Computed values

transition-state theory on rev-vdW-DF2//r2SCAN+rVV10 run on bare (111) face of copper, reaction [I]* + HfCl4 → Cl* + [I]HfCl3 at a full inhibitor layer of iodoethane (bound by EtI → C2H5* + I*; 2.7 per nm²), surface cell area 1.48 nm², p = 10 Pa (remark: not checked against measurements; from a constrained structure, not a true saddle; the products lie above the transition state; the top may be a constrained point on the way into the layer; with estimated vibrations) finished: Arrhenius activation energy at 250 °C, relative to the adsorbed state = 0.22 eV, common logarithm of the forward reaction rate coefficient (per second, from the adsorbed state) at 250 °C = 10.3, log10 of the reaction probability per impingement at T = 250 °C = -8.8
r2SCAN with semicore states run on a-InGaZnO4 at a low density of 5.53 g/cm³, Ga atom (bonded to 4 O at 1.81 to 1.86 Å) (the highest in coupling of 3 such), quenched structure 1, no defects (remark: such values missed their lab check; a learned potential made the glass) finished: ⁷¹Ga quadrupole coupling constant (C_Q) = 13.9 MHz
r2SCAN run on amorphous Ga-Zn oxide (Ga:Zn = 1:2), Zn atom (bonded to 4 O; 3.98 Å from the defect) at interstitial H (charge -1; as a hydroxyl; nearest metals Ga at 2.3 Å, Zn at 2.4 Å, Ga at 2.7 Å, Ga at 2.8 Å and Zn at 2.9 Å) (remark: not checked against measurements; a learned potential made the glass; metals trap two of the electrons, and in HSE06 such forms are almost never as stable as charge +1; without the cell's charged background, about 0.2 eV higher per unit of positive charge; with the core hole its sign may differ) finished: initial-state Zn 1s core-level binding energy shift relative to the Zn average in the defect-free film = -0.43 eV, initial-state ΔBE(Zn 1s) vs. the same atom without the defect = -0.03 eV
ωB97M-V//r2SCAN+rVV10 run on m-HfO2(-111) chlorinated to 9.2 Cl per nm², reaction Hf* + 4 Cl* + 2 Hhfac(g) → Hf vacancy + HfCl2(hfac)2(g) + 2 HCl(g) at a top Hf atom (originally bonded to 4 O and 3 Cl), lateral cell area of 1.31 nm² (remark: r2SCAN+rVV10 missed its lab check on which materials etch; includes the strain of a crowded layer; may include a rearrangement of the surface) finished: net reaction energy per atom removed = 0.81 eV
HSE06 on r2SCAN geometries run on a-GaZnO (Ga:Zn = 5:1), Ga atom (bonded to 4 O; 3.31 Å from the defect) at interstitial H (charge -1; as H on metal; nearest metals Ga at 1.6 Å, Ga at 2.5 Å, Ga at 2.8 Å, Ga at 3.0 Å and Ga at 3.3 Å) (remark: such values missed their lab check; a learned potential made the glass; usually not the lowest form at this charge; the sign means little, as η is near 1) finished: ⁷¹Ga quadrupole coupling constant (C_Q) = -7.2 MHz
optB88-vdW//rev-vdW-DF2 run on bond scission of adsorbed CHCHO that gives C2H2* and O* on molybdenum (321) (remark: the same calculation in rev-vdW-DF2 missed its lab check) finished: activation energy from the adsorbed reactant = 0.35 eV
HSE06 on r2SCAN+rVV10 geometries run on polar o-Hf0.5Zr0.5O2 co-doped with cation-site Nb (6.25%) and anion-site N (3.12%), stress-free, one SQS (Hf15Zr15Nb2O62N2), homogeneous switching, polar layers become spacers and spacers become polar (remark: another path to the same state is lower) finished: computed bandgap (at the transition state) = 4.84 eV
HSE06 ΔSCF on r2SCAN+rVV10 geometries run on amorphous Al2O3 bearing 7.2 OH groups per square nanometer, C atom (bonded to 3 H and C; one of 3 alike) of intact adsorbed GaEt3, at a coverage of 0.90/nm² (remark: not checked against measurements; one small patch, and a learned potential made the glass; the surface is metastable, as it has a lower form) finished: C 1s BE shift from TEGa vapor (reference atom: C bonded to 3 H and C) = -1.09 eV
r2SCAN+rVV10 run on α-cristobalite SiO2(101) with a surface F concentration of 4.9 × 10¹⁴ atoms/cm², etch step (*O)3SiF + HF(g) + HF(g) → (*O)2SiF2 + *OH + HF(g) (HF breaking the Si-O back bond, with a second HF as the proton's relay), periodic slab with a lateral area of 1.63 nm² finished: vacuum-aligned highest occupied level of the product slab, free of gaseous products = -9.19 eV, vacuum-aligned lowest unoccupied level of the product slab, free of gaseous products = -2.15 eV, outward surface dipole change per cell from before to after the step, with any gas-phase product removed = 0.16 e Å
r2SCAN-D4//ωB97X-D3(BJ) run on gaseous GaMe2(OEt), name: ethoxodimethylgallium (remark: not checked against measurements; the ion is at best metastable) finished: adiabatic electron affinity (AEA) = 0.14 eV, anion VDE = 1.02 eV
harmonic transition-state theory on RPBE//rev-vdW-DF2 run on the reaction Al(CH3CH(CH2)CH3)3* → Al(CH3CH(CH2)CH3)2* + CH3CH(CH2)CH3* on Al-terminated γ-TiAl(110) (remark: the reactant is unbound in this method, so this means little) finished: log₁₀ of the forward rate constant k_f (s⁻¹) at 200 °C = 12.5, log₁₀ of the forward rate constant k_f (s⁻¹) at 300 °C = 12.6, log₁₀ of the forward rate constant k_f (s⁻¹) at 400 °C = 12.6
r2SCAN+rVV10 run on Cu2O(100) with 5.6 bridging OH per nm² (a model of copper's native oxide), reaction O-H* + MoCl5 → O-MoCl4* + HCl at a full inhibitor layer of butylphosphonic acid (bound by BuPO3H2 + OH* → PC4H10O3* + H2O; 5.6 per nm²), less one molecule per cell,, 1.43 nm² cell (remark: a surface atom is drawn up, over an unknown barrier; an unconfirmed saddle; the reference layer relaxed to a lower form) finished: q_B(reacting O, TS) from Bader charge analysis = -0.92 e, q_B(reacting H, TS) from Bader charge analysis = 0.47 e, q_B(reacting Mo, TS) from Bader charge analysis = 2.19 e, q_B(reacting Cl, TS) from Bader charge analysis = -0.43 e
r2SCAN run on amorphous phase of In-Ga-Zn-O with 1:1:4 cation stoichiometry, Zn atom (with a share of the trapped electrons; neighbours O at 1.98, 2.00 and 2.02 Å; nearest metal Zn at 2.52 Å; 1.86 Å from the defect) at an O vacancy (charge 0; the missing O was bonded to 4 Zn; nearest metals Zn at 1.5 Å, Zn at 1.8 Å, Zn at 1.9 Å, Zn at 3.2 Å and Zn at 3.3 Å) (remark: a learned potential made the glass) finished: change in atomic-sphere s occupancy Δn_s (same atom, with the defect minus without) = 0.05
r2SCAN with HSE06 band edges run on anatase TiO2, point defect P_O, chemical potentials referenced to the elemental phases (remark: an unsure finite-size correction; not checked against measurements) finished: E_form (E_F at midgap) = -3.61 eV, stable charge state q at midgap E_F = 7 e
transition-state theory with Eckart tunneling on ωB97M-V//ωB97X-D3(BJ) run on gas-phase reaction RuO4 + B(OH)(OSiH3)2 → RuO3(OB(OSiH3)2)(OH), second reactant: a molecular model of boron's hydroxyl; surface modeled: silica (remark: not checked against measurements) finished: log10 of the ratio of reaction rate to collision rate at 100 °C in the high-pressure limit = -22.3, log10 of the ratio of reaction rate to collision rate at 200 °C in the high-pressure limit = -18.7, log10 of the ratio of reaction rate to collision rate at 300 °C in the high-pressure limit = -16.4, log10 of the ratio of reaction rate to collision rate at 400 °C in the high-pressure limit = -14.7
transition-state theory on ωB97M-V//r2SCAN+rVV10 run on amorphous Si3N4 with 4.3 NH2 and 4.3 NH per 100 Å² of surface, triethylaluminium adsorbed, surface cell area 1.16 nm², p = 10 Pa (remark: not checked against measurements; one patch of a glass that a learned potential made; the slab has a lower form) finished: log₁₀ of the equilibrium fractional surface coverage of the undissociated molecule at 250 °C, reactions excluded = 0.0